DFT-r2SCAN run on L21 Pd2ZrAl (1 0 0), top layer 2 Pd, then ZrAl finished: vacuum work function = 4.50 eV
DFT-r2SCAN run on antiperovskite Sc3InN (1 0 0), top layer Sc2N, then ScIn finished: vacuum work function = 3.31 eV
DFT-r2SCAN run on YPdSi2 (1 0 0) (Pnma, #62), top layer Y, then Si finished: vacuum work function = 3.72 eV
DFT-r2SCAN run on LaMgZn2 (Fm-3m), (100) surface, ending in half a plane of Zn over LaMg finished: vacuum work function = 3.74 eV
DFT-r2SCAN run on Ti6AuGa (1 1 0) (Pm-3, #200), top layer half a layer of Ti, then 2 Ti and AuGa finished: vacuum work function = 3.84 eV
DFT-r2SCAN run on LaPtGa (Pnma), (101) surface, ending in LaPt over La finished: vacuum work function = 2.60 eV
DFT-r2SCAN run on Ti3O2 (R-3c), (10-10) surface, ending in Ti3O2 over Ti3O2 finished: vacuum work function = 3.46 eV
DFT-r2SCAN run on Ca2CoRhSn4 (Amm2), (100) surface, ending in half a plane of Sn over Sn and CaCo finished: vacuum work function = 4.43 eV